Computed values

* AlTeBr (Pbca): HSE06+D3 V/N 31 Å³/atom